{"compound": "perovskite-phase SrZrO₃ with Ga occupying 1 of the Zr sites and F occupying 1 of the O sites in 8 formula units", "system": "lowest arrangement found, stress-free, space group P1, pseudocubic axes a ≤ b ≤ c", "method": "DFT-PBEsol", "remark": "the same calculation in r2SCAN+rVV10 missed its lab check; the cell is polar, so this may be a frozen ferroelectric's response", "frequency of the a-polarised soft phonon [cm^-1]": 219, "soft-mode frequency ω_s in the b direction [cm^-1]": 195, "c-axis soft-mode frequency [cm^-1]": 100, "soft-mode fraction of the ionic dielectric tensor component ε_ion,aa": 0.19, "soft-mode dielectric strength normalised to the sum over all polar phonons (E ∥ b)": 0.09, "Δε_soft/ε_ion along c": 0.10}
{"compound": "8-formula-unit perovskite BaZrO₃ cell containing 1 Mg and 1 W in place of Zr atoms", "system": "lowest arrangement found, stress-free, space group C2/m, pseudocubic axes a ≤ b ≤ c", "method": "r2SCAN+rVV10", "remark": "this method missed its lab check; its symmetry isn't settled", "frequency of the a-polarised soft phonon [cm^-1]": 61, "soft-mode frequency ω_s in the b direction [cm^-1]": 61, "c-axis soft-mode frequency [cm^-1]": 78, "soft-mode fraction of the ionic dielectric tensor component ε_ion,aa": 0.37, "soft-mode dielectric strength normalised to the sum over all polar phonons (E ∥ b)": 0.37, "Δε_soft/ε_ion along c": 0.12}
{"compound": "Hf-substituted perovskite BaZrO₃ (4 Hf on Zr sites per 8 formula units)", "system": "one quasi-random cell, stress-free, space group P2/m, pseudocubic axes a ≤ b ≤ c", "method": "DFT-PBEsol", "remark": "the same calculation in r2SCAN+rVV10 missed its lab check; its symmetry isn't settled", "frequency of the a-polarised soft phonon [cm^-1]": 102, "soft-mode frequency ω_s in the b direction [cm^-1]": 98, "c-axis soft-mode frequency [cm^-1]": 107, "soft-mode fraction of the ionic dielectric tensor component ε_ion,aa": 0.19, "soft-mode dielectric strength normalised to the sum over all polar phonons (E ∥ b)": 0.13, "Δε_soft/ε_ion along c": 0.33}
{"compound": "perovskite SrZrO3 with 1 Mg for Zr and 2 Nb for Zr in 8 formula units", "system": "lowest arrangement found, stress-free, space group P-1, pseudocubic axes a ≤ b ≤ c", "method": "DFT (LDA)", "remark": "the same calculation in r2SCAN+rVV10 missed its lab check", "frequency of the a-polarised soft phonon [cm^-1]": 91, "soft-mode frequency ω_s in the b direction [cm^-1]": 80, "c-axis soft-mode frequency [cm^-1]": 163, "soft-mode fraction of the ionic dielectric tensor component ε_ion,aa": 0.14, "soft-mode dielectric strength normalised to the sum over all polar phonons (E ∥ b)": 0.14, "Δε_soft/ε_ion along c": 0.20}
{"compound": "perovskite SrZrO₃ doped with Bi and K on the Sr site (1 and 1 per 8 formula units, respectively)", "system": "lowest arrangement found, stress-free, space group P1, pseudocubic axes a ≤ b ≤ c", "method": "DFT-PBEsol", "remark": "the same calculation in r2SCAN+rVV10 missed its lab check; functionals give different space groups; the cell is polar, so this may be a frozen ferroelectric's response", "frequency of the a-polarised soft phonon [cm^-1]": 37, "soft-mode frequency ω_s in the b direction [cm^-1]": 37, "c-axis soft-mode frequency [cm^-1]": 37, "soft-mode fraction of the ionic dielectric tensor component ε_ion,aa": 0.17, "soft-mode dielectric strength normalised to the sum over all polar phonons (E ∥ b)": 0.36, "Δε_soft/ε_ion along c": 0.11}
{"compound": "rutile TiO2 with 1 La for Ti and 1 V for Ti in 16 formula units", "system": "lowest arrangement found, stress-free, space group P1, the ideal rutile cell's axes a ≤ b", "method": "DFT (LDA)", "remark": "the same calculation in r2SCAN+rVV10 missed its lab check; the rutile cell is partly reconstructed; the rutile cell can't hold a distortion that may lower it; the cell is polar, so this may be a frozen ferroelectric's response; undoped rutile TiO2 comes out much too soft", "frequency of the a-polarised soft phonon [cm^-1]": 148, "soft-mode frequency ω_s in the b direction [cm^-1]": 96, "c-axis soft-mode frequency [cm^-1]": 74, "soft-mode fraction of the ionic dielectric tensor component ε_ion,aa": 0.41, "soft-mode dielectric strength normalised to the sum over all polar phonons (E ∥ b)": 0.14, "Δε_soft/ε_ion along c": 0.11}
{"compound": "perovskite-phase BaTiO₃ with La occupying 1 of the Ba sites and Ga occupying 1 of the Ti sites in 8 formula units", "system": "one quasi-random cell, stress-free, space group R3m, pseudocubic axes a ≤ b ≤ c", "method": "DFT-PBEsol", "remark": "the same calculation in r2SCAN+rVV10 missed its lab check; the cell is polar, so this may be a frozen ferroelectric's response", "frequency of the a-polarised soft phonon [cm^-1]": 75, "soft-mode frequency ω_s in the b direction [cm^-1]": 75, "c-axis soft-mode frequency [cm^-1]": 75, "soft-mode fraction of the ionic dielectric tensor component ε_ion,aa": 0.15, "soft-mode dielectric strength normalised to the sum over all polar phonons (E ∥ b)": 0.15, "Δε_soft/ε_ion along c": 0.15}
{"compound": "cell of 16 MgO formula units in the NaCl structure with 4 Zn substituting for Mg", "system": "one quasi-random cell, stress-free, space group Fmm2, pseudocubic axes a ≤ b ≤ c", "method": "r2SCAN+rVV10", "remark": "this method missed its lab check", "frequency of the a-polarised soft phonon [cm^-1]": 375, "soft-mode frequency ω_s in the b direction [cm^-1]": 395, "c-axis soft-mode frequency [cm^-1]": 395, "soft-mode fraction of the ionic dielectric tensor component ε_ion,aa": 0.12, "soft-mode dielectric strength normalised to the sum over all polar phonons (E ∥ b)": 0.28, "Δε_soft/ε_ion along c": 0.28}
{"compound": "anatase polymorph of TiO₂ with 3 Sb and 1 Li incorporated substitutionally at Ti sites for every 16 formula units", "system": "lowest arrangement found, stress-free, space group C2, the ideal anatase cell's axes a ≤ b", "method": "DFT (LDA)", "remark": "the same calculation in r2SCAN+rVV10 missed its lab check", "frequency of the a-polarised soft phonon [cm^-1]": 268, "soft-mode frequency ω_s in the b direction [cm^-1]": 268, "c-axis soft-mode frequency [cm^-1]": 349, "soft-mode fraction of the ionic dielectric tensor component ε_ion,aa": 0.08, "soft-mode dielectric strength normalised to the sum over all polar phonons (E ∥ b)": 0.08, "Δε_soft/ε_ion along c": 0.29}
{"compound": "antimony- and nitrogen-doped TiO₂ anatase (1 Sb in place of titanium and 1 N in place of oxygen in 16 formula units)", "system": "lowest arrangement found, stress-free, space group Pm, the ideal anatase cell's axes a ≤ b", "method": "r2SCAN+rVV10", "remark": "this method missed its lab check", "frequency of the a-polarised soft phonon [cm^-1]": 251, "soft-mode frequency ω_s in the b direction [cm^-1]": 248, "c-axis soft-mode frequency [cm^-1]": 329, "soft-mode fraction of the ionic dielectric tensor component ε_ion,aa": 0.62, "soft-mode dielectric strength normalised to the sum over all polar phonons (E ∥ b)": 0.65, "Δε_soft/ε_ion along c": 0.24}
{"compound": "a (110) superlattice of perovskite BaTiO3 and BaSnO3", "system": "1 and 1 cation planes in turn, stress-free, space group P4mm, pseudocubic axes a ≤ b", "method": "r2SCAN+rVV10", "remark": "this method missed its lab check", "frequency of the a-polarised soft phonon [cm^-1]": 103, "soft-mode frequency ω_s in the b direction [cm^-1]": 103, "c-axis soft-mode frequency [cm^-1]": 146, "soft-mode fraction of the ionic dielectric tensor component ε_ion,aa": 0.19, "soft-mode dielectric strength normalised to the sum over all polar phonons (E ∥ b)": 0.19, "Δε_soft/ε_ion along c": 0.28}
{"compound": "Al-doped BaTiO₃ perovskite with 1 Al on Ti sites and 1 interstitial hydrogen per 8 f.u.", "system": "lowest arrangement found, stress-free, space group P1, pseudocubic axes a ≤ b ≤ c", "method": "DFT-PBEsol", "remark": "the same calculation in r2SCAN+rVV10 missed its lab check; the cell is polar, so this may be a frozen ferroelectric's response", "frequency of the a-polarised soft phonon [cm^-1]": 81, "soft-mode frequency ω_s in the b direction [cm^-1]": 161, "c-axis soft-mode frequency [cm^-1]": 158, "soft-mode fraction of the ionic dielectric tensor component ε_ion,aa": 0.67, "soft-mode dielectric strength normalised to the sum over all polar phonons (E ∥ b)": 0.26, "Δε_soft/ε_ion along c": 0.27}